Simulation summary

Crystal & Space group & Theory & Remark & Direct absorption onset at α = 1 μm⁻¹ [eV] & Calculated absorption threshold measured from the band-gap energy [eV] & Direct absorption onset at α = 10 μm⁻¹ [eV] & Linear absorption coefficient (direct transitions, 589 nm) [per μm] & Ideal solar cell efficiency for a 0.5 μm thick absorber with direct absorption only [%] \\
\hline
Sr3BaS4 & No. 65 & r²SCAN+rVV10 shifted to the HSE06 gap & - & 3.62 & 0.33 & 3.88 & 0.00 & 0.9 \\
UNaBr6 & No. 15 & r²SCAN+rVV10 shifted to the HSE06 gap & - & 3.48 & 0.50 & 3.55 & 0.00 & 1.5 \\
CaZn2O10P2 & No. 15 & r²SCAN shifted to the HSE06 gap & - & 3.45 & 0.00 & 7.78 & 0.00 & 1.2 \\
TcSc3Li3O8 & No. 166 & r²SCAN shifted to the HSE06 gap & - & 3.68 & 0.39 & 3.79 & 0.00 & 0.6 \\
C17H12N2O4 & No. 2 & r²SCAN+rVV10 shifted to the HSE06 gap & - & 2.84 & 0.08 & 3.89 & 0.00 & 3.9 \\
TlNCl & No. 71 & r²SCAN+rVV10 shifted to the HSE06 gap & - & 4.32 & 0.27 & 4.63 & 0.00 & 0.0 \\
GaSBr & No. 29 & r²SCAN+rVV10 shifted to the HSE06 gap & - & 3.90 & 0.04 & 4.42 & 0.00 & 0.1 \\
neodymium aluminium borate & No. 15 & r²SCAN shifted to the HSE06 gap & 4f levels left out & 7.21 & 0.30 & 8.06 & 0.00 & 0.0 \\
Mn3Y2Sb3O14 & No. 12 & r²SCAN+U shifted to the HSE06 gap & - & 3.33 & 0.52 & 5.22 & 0.00 & 2.1 \\
YHoRb2O4 & No. 164 & r²SCAN shifted to the HSE06 gap & 4f levels left out & 5.37 & 0.04 & 5.59 & 0.00 & 0.0 \\
ilmenite magnesium metatitanate & - & r²SCAN shifted to the HSE06 gap & - & 5.36 & 0.05 & 5.46 & 0.00 & 0.0 \\
C3H5BrN2O & P21/c & r²SCAN+rVV10 shifted to the HSE06 gap & - & 5.35 & 0.22 & 5.65 & 0.00 & 0.0 \\
NbNaO2F2 & No. 14 & r²SCAN shifted to the HSE06 gap & - & 5.13 & 0.15 & 5.29 & 0.00 & 0.0 \\
CdLi4O3 & No. 166 & r²SCAN shifted to the HSE06 gap & - & 4.49 & 0.35 & 4.94 & 0.00 & 0.0 \\
NaZnGaF6 & P-31c & r²SCAN shifted to the HSE06 gap & - & 8.49 & 0.97 & 8.96 & 0.00 & 0.0 \\
Sr2GdCu2NbO8 & I4/mcm & r²SCAN shifted to the HSE06 gap & - & 3.23 & 0.64 & 3.32 & 0.00 & 2.0 \\
CdOsK2H6 & No. 164 & r²SCAN shifted to the HSE06 gap & - & 3.73 & 0.54 & 5.20 & 0.00 & 0.4 \\
Na2TlNbS4 & Fmm2 & r²SCAN+rVV10 shifted to the HSE06 gap & - & 2.76 & 0.09 & 2.83 & 0.00 & 7.4 \\
C13H11AgClN3 & No. 2 & r²SCAN+rVV10 shifted to the HSE06 gap & - & 3.22 & 0.06 & 3.24 & 0.00 & 2.6 \\
C6H12MnO14P2 & P-1 & r²SCAN+U+rVV10 shifted to the HSE06 gap & - & 4.98 & 1.15 & 5.06 & 0.00 & 0.0 \\
C12H12CuN10O2 & No. 14 & r²SCAN+rVV10 shifted to the HSE06 gap & - & 5.04 & 0.95 & 5.97 & 0.00 & 0.0 \\
HfZn6Ba6S14 & No. 140 & r²SCAN shifted to the HSE06 gap & - & 3.13 & 0.12 & 3.89 & 0.00 & 3.3 \\
rutile nickel difluoride & - & r²SCAN+U shifted to the HSE06 gap & - & 6.43 & 0.46 & 6.55 & 0.00 & 0.0 \\
YNaSiS4 & No. 4 & r²SCAN shifted to the HSE06 gap & - & 4.06 & 0.30 & 4.47 & 0.00 & 0.1 \\